intermetallic Nb3V3IrAu [R3] by PBEsol -> near-Fermi-level density of states (DOS, window half-width ≈ 0.4 eV) 1.052 states/eV per atom, shear modulus (VRH average) 94.14 GPa, E_VRH 247.6 GPa, largest normal-mode wavenumber at the simulation cell's Brillouin-zone center 298.9 cm⁻¹, mixing energy relative to V6IrAu and Nb6IrAu in the Pm-3 structure 38.15 meV per atom, ν_VRH 0.315
ordered Hf1.5Zr3Ti1.5FeSe2 [P31m] by r2SCAN -> near-Fermi-level density of states (DOS, window half-width ≈ 0.4 eV) 0.722 states/eV per atom, mixing energy relative to Hf3Zr3FeSe2 and Zr3Ti3FeSe2 in the P31m structure 30.79 meV per atom
1T-VS2, In replacing vanadium (In_V), 1 in 9 by r2SCAN+D3(BJ) -> near-Fermi-level density of states (DOS, window half-width ≈ 0.4 eV) 0.450 states/eV per atom, spin polarization around the Fermi energy 75.82 %, total spin moment per cell 7.015 μ_B, largest atomic spin magnetic moment 1.294 μ_B
anti-CdI2-type Ti2O [P-3m1], Au replacing Ti (AuTi), 25% Au by HSE03 -> near-Fermi-level density of states (DOS, window half-width ≈ 0.4 eV) 0.473 states/eV per atom
magnesium copper antimonide (MgCuSb) [Cmc21], Se replacing Sb (SeSb), 1 in 8 by r2SCAN+SOC -> near-Fermi-level density of states (DOS, window half-width ≈ 0.4 eV) 0.166 states/eV per atom
intermetallic TiTa2W5 [I4/mmm] by HSE06 -> near-Fermi-level density of states (DOS, window half-width ≈ 0.4 eV) 0.724 states/eV per atom
A15 Nb3Pt [Pm-3n], Ni replacing Pt (NiPt), 25% Ni by OFR2 (remark: doubtful: the average over energy may be far from the value at the Fermi level itself, and can even change the other way) -> near-Fermi-level density of states (DOS, window half-width ≈ 0.4 eV) 1.059 states/eV per atom
titanium tantalum niobium nitride (Ti3Ta2Nb2N7) [Cm], neutral Ta vacancy (VTa) (site 1 of 2), 42-atom cell by optB88-vdW -> near-Fermi-level density of states (DOS, window half-width ≈ 0.4 eV) 0.453 states/eV per atom
europium rhodium silicide (EuRhSi3) [I4mm], neutral Eu vacancy (VEu), 25-atom cell by r2SCAN -> near-Fermi-level density of states (DOS, window half-width ≈ 0.4 eV) 0.968 states/eV per atom, spin polarization around the Fermi energy 60.80 %, total spin moment per cell 26.7 μ_B, largest atomic spin magnetic moment 6.359 μ_B
intermetallic Ru3Co2NiCu2 [C222], Pt replacing Ru (PtRu) (next to 4 Co, 4 Cu and 4 Ru), 1 in 12 by PBEsol (remark: doubtful) -> near-Fermi-level density of states (DOS, window half-width ≈ 0.4 eV) 1.324 states/eV per atom, spin polarization around the Fermi energy -11.05 %, total spin moment per cell 8.162 μ_B, largest atomic spin magnetic moment 1.060 μ_B
Ni7Sn [Fm-3m], neutral N interstitial, 32-atom cell by r2SCAN -> near-Fermi-level density of states (DOS, window half-width ≈ 0.4 eV) 0.956 states/eV per atom, spin polarization around the Fermi energy -52.37 %, total spin moment per cell 10.68 μ_B, largest atomic spin magnetic moment 0.885 μ_B
yttrium niobium carbide (Y2Nb2C3) [P-1] by r2SCAN -> near-Fermi-level density of states (DOS, window half-width ≈ 0.4 eV) 0.422 states/eV per atom